Computed values

At the DFT (PBEsol) level, Ta3W2N5 (space group P-6m2) shows a C33 of 757.3 GPa, a C44 of 157.9 GPa, an isotropic Poisson ratio (VRH) of 0.275, an aggregate compressional wave velocity V_P of 6.419 km/s, a v_t (polycrystal) of 3.574 km/s and a Debye temperature from elastic wave velocities of 542.9 K.